Calculated properties

Calculations on RbLa2CuSe3S in Cmcm with r²SCAN+rVV10 yield an electric field gradient V_zz at S of 7.36 ×10²¹ V/m², an EFG asymmetry parameter η at the S site of 0.45, an abs(C_Q) for S of 12.4 MHz and a highest pure quadrupole resonance frequency of sulfur of 6.38 MHz. With r2SCAN, we obtain for Nb4GaC2S in P-6m2 a 400–700 nm absorption cross section per volume of a sphere in water in the small-particle limit of 15 μm²/μm³ and a 700–1350 nm absorption cross section per volume of a sphere in water in the small-particle limit of 5.0 μm²/μm³. With r2SCAN, we obtain for La2Sc4Sn3O2 in I4/mmm a computed E_gap with SO coupling of 0.00 eV. Calculations on Ba3RhBi in Pm-3m with r²SCAN+rVV10 yield a mean Bader basin volume V_Bader of Ba of 31.1 Å3, a mean Bader basin volume V_Bader of Rh of 29.9 Å3 and a mean Bader basin volume V_Bader of Bi of 69.1 Å3. With HSE06, we obtain for K2YbCuCl6 in Fm-3m a size of the largest magnetic moment inside any ytterbium atomic sphere of 0.97 Bohr magnetons. Calculations on NaLiTiS3 in P21/m with r2SCAN yield a mean Bader basin volume V_Bader of Na of 8.8 Å3, a mean Bader basin volume V_Bader of Li of 3.8 Å3, a mean Bader basin volume V_Bader of Ti of 9.1 Å3 and a mean Bader basin volume V_Bader of S of 29.6 Å3. Calculations on Y3Mg2Pd2 in Cmmm with r2SCAN yield an electric field gradient V_zz at Mg of -0.96 ×10²¹ V/m², an EFG asymmetry parameter η at the Mg site of 0.30, an abs(C_Q) for Mg of 4.60 MHz, a highest pure quadrupole resonance frequency of magnesium of 1.36 MHz, an electric field gradient V_zz at Pd of 9.46 ×10²¹ V/m² and an EFG asymmetry parameter η at the Pd site of 0.91. Calculations on Ac2BiNiO6 in C2/m with r²SCAN+U yield a closest Ni–O contact distance of 2.05 angstrom, a closest Bi–O contact distance of 2.22 angstrom and a closest Ac–O contact distance of 2.50 angstrom.